## LiCd2GaS4 (I-42m), -3% biaxial strain in the (001) plane
r2SCAN results
E_strain: 6.276 meV/atom
average in-plane stress (tensile positive): -1.528 GPa

## ordered NbNiSi0.25Ge0.75 (I4mm, tetragonal)
PBEsol results
mean atomic volume: 14 Å³ per atom

## ordered ZnTe0.25S0.75 (Pm, monoclinic)
rVV10 results
bulk modulus B0: 34 GPa

## ordered In0.25Al0.25Ga0.5Te0.25Se0.75 (Cm, monoclinic), -0.8% equibiaxial strain in (100)
r2SCAN+D3(BJ) results
remark: without LO-TO splitting
highest phonon wavenumber at q = 0 (without LO–TO splitting): 381 cm^-1

## TiRuRhIn (F-43m, cubic)
PET-MAD-S 1.6 (machine-learned potential) results
formation enthalpy: -0.7 eV per atom

## Li7TaO6 (R3, rhombohedral), (11-20) plane strained biaxially by -2.25%, remaining dimensions unchanged
r2SCAN results
remark: without LO-TO splitting
highest phonon wavenumber at q = 0 (without LO–TO splitting): 790 cm^-1

## LiCuTe (F-43m, cubic)
PET-OMat-S (machine-learned potential) results
isotropic aggregate VP: 3.656 km/s
polycrystalline shear wave velocity: 1.885 km/s
Debye temperature (elastic): 230.4 K

## SrTiF6 (strontium fluorotitanate) (R-3m, rhombohedral)
SevenNet-0 (machine-learned potential) results
wavenumber of the lowest-lying optical phonon at the Brillouin zone centre (negative if imaginary): 25.26 cm^-1

## LaTaC2 (R-3m)
PBEsol results
elastic stiffness coefficient c13: 125.9 GPa
elastic stiffness coefficient c33: 421.0 GPa
elastic stiffness coefficient c44: 127.4 GPa
ħω_p (directional average): 2.928 eV
free-carrier plasma energy in the ab plane: 2.816 eV
ωp ∥ c: 3.142 eV

## Mg3Pd2Ag3 (P-62m, hexagonal)
TPSS results
remark: doubtful: it includes the strain energy of another functional's geometry
formation enthalpy: -0.3 eV per atom

## ordered Cd0.2Zn0.8S0.8Se0.2 (Imm2, orthorhombic)
PBEsol results
harmonic average of the effective mass of holes over crystal directions: 0.346 mₑ
GH: 28.89 GPa
Young's modulus (Voigt–Reuss–Hill average): 76.44 GPa
Poisson's ratio (Hill): 0.323
isotropic aggregate VP: 4.886 km/s

## KGaC2O6 (R-3, rhombohedral)
PBEsol results
formation enthalpy: -1.7 eV per atom

## ZrTi3N2 (Imma)
HSE06 results
mean atomic volume: 13 Å³ per atom

## LaSnSbSe6 (P312, trigonal)
r2SCAN results
remark: without LO-TO splitting
highest phonon wavenumber at q = 0 (without LO–TO splitting): 209 cm^-1

## In2GaAs2Sb (P-3m1)
PET-MAD-S 1.6 (machine-learned potential) results
elastic stiffness coefficient c44: 37.15 GPa
Poisson's ratio (Hill): 0.357
isotropic aggregate VP: 3.593 km/s
polycrystalline shear wave velocity: 1.693 km/s
Debye temperature (elastic): 198.9 K

## Ga5AlP4As2 (P3m1, trigonal)
WC results
formation enthalpy: -0.2 eV per atom